Relaxed structures from a DFT study of one impact of a neutral 25 eV Ar atom on a monolayer of WSe2; incident along the normal, on a line that passes 1.12 Å from Se at the top and 1.16 Å from W 1.7 Å below the top

They can include metastable forms, forms that only their symmetry keeps from distorting, and reference structures, such as a clean host or a free molecule. Many lattices were held, and may come from another functional. Learned potentials proposed many of the starting structures, and made any amorphous part.

A slab (62 Se and 31 W atoms), relaxed in PBEsol:
93
Lattice="11.5499 -14.2893 0 6.5999 17.1471 0 0 0 17.3" pbc="T T F"
Se 11.55 -10.479 2.002
Se 6.601 -7.622 2.002
Se 9.9 -7.621 2.002
Se 13.2 -7.621 2.002
Se 4.95 -4.763 2.002
Se 8.251 -4.763 2.002
Se 11.55 -4.763 2.002
Se 14.85 -4.763 2.002
Se 3.3 -1.906 2.002
Se 6.6 -1.905 2.002
Se 9.9 -1.906 2.002
Se 13.2 -1.905 2.002
Se 1.65 0.952 2.002
Se 4.95 0.952 2.002
Se 8.25 0.952 2.002
Se 11.55 0.953 2.002
Se 14.85 0.953 2.002
Se 3.3 3.811 2.002
Se 6.6 3.81 2.002
Se 9.9 3.81 2.002
Se 13.2 3.81 2.002
Se 16.501 3.81 2.002
Se 4.95 6.668 2.002
Se 8.25 6.668 2.003
Se 11.55 6.668 2.002
Se 14.85 6.668 2.002
Se 6.6 9.526 2.002
Se 9.9 9.526 2.002
Se 4.95 12.384 2.002
Se 8.251 12.384 2.002
Se 6.6 15.242 2.002
W 11.55 -12.384 3.666
W 9.9 -9.526 3.666
W 13.2 -9.526 3.666
W 8.25 -6.668 3.666
W 11.55 -6.668 3.666
W 3.3 -3.811 3.666
W 6.6 -3.811 3.666
W 9.9 -3.811 3.666
W 13.2 -3.811 3.666
W 1.65 -0.953 3.666
W 4.95 -0.953 3.666
W 8.25 -0.953 3.666
W 11.55 -0.953 3.666
W 14.85 -0.953 3.666
W 3.3 1.905 3.666
W 6.6 1.905 3.666
W 9.9 1.905 3.666
W 13.2 1.905 3.666
W 16.5 1.905 3.666
W 4.95 4.763 3.666
W 8.25 4.763 3.666
W 11.55 4.763 3.666
W 14.85 4.763 3.666
W 3.3 7.621 3.666
W 6.6 7.621 3.666
W 9.9 7.621 3.666
W 13.2 7.621 3.666
W 4.95 10.479 3.666
W 8.25 10.479 3.666
W 11.55 10.479 3.666
W 6.6 13.337 3.666
Se 11.551 -10.479 5.33
Se 6.6 -7.621 5.33
Se 9.9 -7.621 5.33
Se 13.2 -7.621 5.331
Se 4.95 -4.763 5.331
Se 8.25 -4.763 5.331
Se 11.55 -4.763 5.331
Se 14.85 -4.763 5.33
Se 3.3 -1.905 5.33
Se 6.6 -1.905 5.33
Se 9.9 -1.905 5.331
Se 13.2 -1.905 5.33
Se 1.65 0.953 5.331
Se 4.95 0.952 5.331
Se 8.25 0.953 5.33
Se 11.55 0.953 5.331
Se 14.85 0.953 5.33
Se 3.3 3.811 5.33
Se 6.601 3.811 5.33
Se 9.901 3.811 5.33
Se 13.2 3.811 5.33
Se 16.5 3.811 5.331
Se 4.951 6.668 5.33
Se 8.25 6.668 5.33
Se 11.55 6.669 5.33
Se 14.85 6.669 5.331
Se 6.6 9.526 5.33
Se 9.9 9.526 5.33
Se 4.95 12.384 5.331
Se 8.25 12.384 5.33
Se 6.6 15.242 5.331

A slab (62 Se and 31 W atoms), relaxed in RPBE:
93
Lattice="11.5499 -14.2893 0 6.5999 17.1471 0 0 0 17.3" pbc="T T F"
Se 11.551 -10.478 1.969
Se 6.6 -7.622 1.968
Se 9.9 -7.621 1.969
Se 13.2 -7.621 1.968
Se 4.95 -4.763 1.968
Se 8.251 -4.763 1.968
Se 11.549 -4.763 1.968
Se 14.851 -4.763 1.969
Se 3.3 -1.906 1.969
Se 6.6 -1.905 1.969
Se 9.9 -1.906 1.968
Se 13.201 -1.906 1.969
Se 1.649 0.952 1.968
Se 4.95 0.952 1.968
Se 8.25 0.953 1.968
Se 11.551 0.953 1.968
Se 14.85 0.953 1.969
Se 3.3 3.811 1.969
Se 6.601 3.81 1.969
Se 9.901 3.811 1.969
Se 13.2 3.81 1.969
Se 16.501 3.81 1.968
Se 4.951 6.668 1.969
Se 8.25 6.668 1.968
Se 11.55 6.669 1.969
Se 14.85 6.669 1.968
Se 6.6 9.526 1.969
Se 9.9 9.526 1.969
Se 4.95 12.384 1.968
Se 8.251 12.384 1.969
Se 6.6 15.243 1.968
W 11.55 -12.384 3.667
W 9.9 -9.526 3.667
W 13.2 -9.526 3.667
W 8.25 -6.668 3.667
W 11.55 -6.668 3.667
W 3.3 -3.811 3.667
W 6.6 -3.81 3.667
W 9.9 -3.811 3.667
W 13.2 -3.811 3.667
W 1.65 -0.953 3.667
W 4.95 -0.952 3.667
W 8.25 -0.953 3.667
W 11.55 -0.953 3.667
W 14.85 -0.953 3.667
W 3.3 1.905 3.667
W 6.6 1.905 3.667
W 9.9 1.905 3.667
W 13.2 1.905 3.667
W 16.5 1.905 3.667
W 4.95 4.763 3.667
W 8.251 4.763 3.667
W 11.55 4.763 3.667
W 14.85 4.763 3.667
W 3.3 7.621 3.667
W 6.6 7.621 3.667
W 9.9 7.621 3.667
W 13.2 7.621 3.667
W 4.95 10.479 3.667
W 8.25 10.479 3.667
W 11.55 10.479 3.667
W 6.6 13.337 3.667
Se 11.551 -10.479 5.363
Se 6.6 -7.621 5.364
Se 9.9 -7.621 5.363
Se 13.2 -7.621 5.363
Se 4.95 -4.763 5.363
Se 8.25 -4.763 5.363
Se 11.55 -4.763 5.363
Se 14.85 -4.763 5.364
Se 3.3 -1.906 5.363
Se 6.601 -1.905 5.363
Se 9.9 -1.905 5.363
Se 13.2 -1.906 5.363
Se 1.65 0.953 5.363
Se 4.951 0.952 5.363
Se 8.25 0.953 5.364
Se 11.551 0.953 5.363
Se 14.85 0.953 5.363
Se 3.301 3.81 5.364
Se 6.601 3.81 5.363
Se 9.901 3.811 5.363
Se 13.2 3.811 5.364
Se 16.5 3.81 5.363
Se 4.951 6.668 5.363
Se 8.25 6.668 5.362
Se 11.55 6.669 5.363
Se 14.85 6.669 5.363
Se 6.6 9.526 5.363
Se 9.9 9.526 5.363
Se 4.95 12.384 5.363
Se 8.25 12.384 5.363
Se 6.6 15.242 5.363
